Calculated properties

| Compound | Symmetry | Method | Remark | Lowest optical phonon at the zone centre (negative if imaginary) [cm⁻¹] |
|---|---|---|---|---|
| ordered ZnSe$_{0.4}$Te$_{0.6}$ | Imm2, No. 44 | Stillinger-Weber (force field) | - | 55.76 |
| Hf$_{2}$PtSe$_{4}$Te$_{2}$ | Cm, No. 8 | rVV10 | - | 11.42 |
| CrCo2 | Cmcm | DFT (r2SCAN) | - | 148.9 |
| Fe$_{2}$PtPdNi$_{2}$ | P4/mmm, No. 123 | PET-OMat-S (machine-learned potential) | - | 73.26 |
| Hf$_{2}$ZrVN$_{4}$ | R3m, No. 160 | DFT (PBEsol) | - | 101.9 |
| B$_{4}$NP$_{2}$As | Cm, No. 8 | DFT (PBEsol) | - | 130.2 |
| Mg3Gd2Ni2 | Cmmm | DFT (PBEsol) | - | 65.27 |
| Mg$_{4}$MnPd$_{5}$ | P4/mmm, No. 123 | DFT (PBEsol) | not the ground state | 56.75 |
| CsLaTe$_{2}$ | R3m, No. 160 | DFT (PBEsol) | - | 48.90 |
| SrCuGa2Al | I-4m2 | DFT (PBEsol) | - | 70.01 |
| BaSc2As2 | I4/mmm | DFT (PBEsol) | - | 65.99 |
| LaPdCuGa | R3m, No. 160 | PET-OMat-S (machine-learned potential) | - | 54.71 |
| NbW$_{2}$Mo$_{8}$ | C2/m, No. 12 | DFT (PBEsol) | - | 145.9 |
| MnCo$_{3}$ | I4/mmm, No. 139 | MEAM (force field) | - | 133.5 |
| Au$_{4}$Cu$_{4}$Sn | I4/m, No. 87 | PET-OMAD-S (machine-learned potential) | doubtful: it relaxed to a cell whose proportions differ from the given one's by over 8% | 31.79 |
| Hf5TaFe4 | P4/mmm | PET-OMat-S (machine-learned potential) | - | 41.30 |